Computed values

formula, space group, case, method, remark, result
monoclinic zirconia, P21/c, "F_O–Ti_Zr center, charge 0, spin 1/2, on the O site with 3 Zr at a mean 2.09 Å, about C1 symmetry, nucleus: Ti with 6 O at 2.03 to 2.27 Å and 1 F at 2.14 Å, part of the defect and with the most spin", DD-PBE0 on HSE06 geometries, -, Voronoi atomic spin population ρ 0.895 electrons
ordered Hf0.5Zr0.5O2, Pc, "Al_Hf–F_O center, polar orthorhombic phase, Hf and Zr in alternate (001) planes, charge +1, spin 1/2, on the O site with 2 Hf and 1 Zr at a mean 2.11 Å, about C1 symmetry, nucleus: Al with 5 O at 1.84 to 1.96 Å, part of the defect, 1.96 Å from the atom with the most spin", DD-PBE0 on HSE06 geometries, "a lower, rearranged state exists", Voronoi atomic spin population ρ -0.008 electrons
HfSiO4, I41/amd, "Al on Si's site next to N on O's site, charge +3, spin 1/2, about C1 symmetry, nucleus: Si with 4 O at 1.62 to 1.64 Å, 3.02 Å from the atom with the most spin", HSE06, -, Voronoi atomic spin population ρ 0.001 electrons
monoclinic hafnium oxide, -, "Nb_Hf, charge 0, spin 1/2, about C1 symmetry, nucleus: Hf with 7 O at 2.05 to 2.25 Å, 3.45 Å from the atom with the most spin", DD-PBE0 on HSE06 geometries, -, Voronoi atomic spin population ρ 0.004 electrons
4H-silicon carbide, -, "complex formed by a vanadium-for-Si substitution and H at an interstitial site, 4H polytype, charge -2, spin 1, on the quasi-cubic site of Si, about Cs symmetry, nucleus: Si with 4 C at 1.84 to 1.96 Å and 1 H at 1.86 Å, 2.97 Å from the atom with the most spin", DD-PBE0 on HSE06 geometries, -, Voronoi atomic spin population ρ 0.009 electrons
alpha-quartz silica, P3221, "S_O–V_O center, charge -1, spin 1/2, about C1 symmetry, nucleus: Si with 4 O at 1.58 to 1.62 Å, 5.18 Å from the atom with the most spin", r2SCAN on HSE06 geometries, "a lower, rearranged state exists", Voronoi atomic spin population ρ 0.007 electrons
β-silicon nitride, -, "Mg_Si–P_Si center, charge 0, spin 1/2, about C1 symmetry, nucleus: P with 4 N at 1.57 to 1.69 Å, part of the defect, 3.56 Å from the atom with the most spin", r2SCAN on HSE06 geometries, -, Voronoi atomic spin population ρ 0.001 electrons
A-type lanthanum oxide, -, "Ge_La–N_O center, charge +1, spin 1/2, on the O site with 4 La at a mean 2.39 Å, about C1 symmetry, nucleus: La with 7 O at 2.34 to 2.88 Å and 1 N at 3.04 Å, 3.04 Å from the atom with the most spin", HSE06, this charge is never the stable one, Voronoi atomic spin population ρ -0.004 electrons; atomic d spin population ρd (PAW sphere) -0.002 electrons